Formula, Space group, Case, Theory, Wavenumber of the lowest-lying optical phonon at the Brillouin zone centre (negative if imaginary) [1/cm]
V2Al5Fe, Cmmm, -, MACE-MPA-0 (machine-learned potential), 73.12
CoNi2Ga, #123, -2% biaxial strain in the (001) plane, HSE06, 174.0
Ru8Cu, #139, -, PBEsol, 143.4
Si3As4, #215, -1.5% uniaxial strain along [111], PET-MAD-S 1.6 (machine-learned potential), 96.77
CaCoPt2Ga4, #166, -, SevenNet-0 (machine-learned potential), -51.67
Cs2La2Bi2S, #139, -, PET-MAD-S 1.6 (machine-learned potential), 22.75
Sr2Cu2HgO2Se2, #139, -, LDA, -40.40
YGaN2, #166, -, SevenNet-0 (machine-learned potential), 64.89
InB4P5, #160, -, PET-MAD-S 1.6 (machine-learned potential), 27.18
Ag9Au, #47, -, GFN1-xTB (tight binding), 26.36
Cr3Pt4, I4/mmm, -, PET-OMat-S (machine-learned potential), -52.22
Ta2CrCu, #123, -, PET-OMat-S (machine-learned potential), 95.15
UIr3B2, #191, +0.5% uniaxial strain along [0001], PBEsol, 75.11
Au5Zn4Sn, #123, -, PBEsol, 19.29
FePd2Ni6, C2/m, -, EAM (force field), 121.4
ordered Mg0.25Zn0.75S0.75Te0.25, #156, -, PET-MAD-S 1.6+D3(BJ) (machine-learned potential), 24.20